DFT results

Calculations on a freestanding sheet of C (two monolayers in the same orientation, carbon above carbon) with rev-vdW-DF2 (remark: doubtful) yield a work function of 4.4 eV.